cubic MgZn<sub>3</sub>Se<sub>4</sub> (P-43m), carbon on the zinc site (C<sub>Zn</sub>), chemically ordered alloy
functional: DD-RSH-CAM
nearest-neighbor C-Se distance (charge state -1): 1.96 angstrom
distance of the C atom from the lattice site, charge -1: 1.57 angstrom
nearest-neighbor C-Se distance (charge state -3): 1.88 angstrom
distance of the C atom from the lattice site, charge -3: 2.39 angstrom

paraguanajuatite (Bi<sub>2</sub>Se<sub>3</sub>), interstitial carbon atom (C<sub>i</sub>)
functional: DFT-HSE06
remark: this charge state isn't settled
nearest-neighbor C-Se distance (charge state +4): 1.84 angstrom
nearest-neighbor C-Se distance (charge state +3): 1.87 angstrom
nearest-neighbor C-Se distance (charge state 0): 1.80 angstrom
nearest-neighbor C-Se distance (charge state -2): 1.90 angstrom